At the r²SCAN+rVV10 with HSE06 band edges level, the H interstitial in monoclinic Na3DyCl6 (sodium dysprosium chloride) (P21/c) (defect formation energy minimized over growth conditions) shows an energy of defect formation with the Fermi level at the gap centre of 1.98 eV. According to DFT (r2SCAN), a neutral vacancy on the Si sublattice in gamma-Y2Si2O7 (Si-rich chemical potentials) has a change in total magnetic moment of 0.0 μ_B. At the DFT (r2SCAN) level, the (10-10) surface of RbPbIO6 (P6322) (ending in Pb (out of PbI) over 2 O, 2 O, I (out of PbI) and 2 O) shows a vacuum work function of 6.22 eV. According to DFT (r2SCAN), the (10-10) surface of Ca9Sn3O2 (P-3m1) (ending in 2 Ca over CaSnO, 2 Ca and CaSnO and, on the other side, ending in CaSn over 2 Ca) has a surface energy averaged over both terminations of 0.92 J m⁻² and an average isotropic surface stress (positive = tensile) of 0.5 N/m. At the r²SCAN with HSE06 band edges level, a Cl dopant on an O site in cubic Dy2O3 (remark: further charges may be stable) shows an unpaired-electron count n_unp at a net charge of +1 of 0.00 and an unpaired-electron count n_unp at a net charge of 0 of 1. According to r²SCAN+rVV10, the (100) face of monoclinic BaYAgSe3 (barium yttrium silver selenide) (P21/m) (outermost layer Ag, subsurface Se) has an outward displacement of the outermost Ag atoms relative to the slab centre of -0.10 Å. According to DFT (r2SCAN), the (101) face of D022 TaNi3 (outermost layer Ni, subsurface Ta) has a vacuum work function of 4.70 eV. According to r²SCAN+U, the (010) face of triclinic Zr2MoO6 (zirconium molybdenum oxide) (P-1) (outermost layer Zr, subsurface O) has a surface energy σ of 1.10 J m⁻².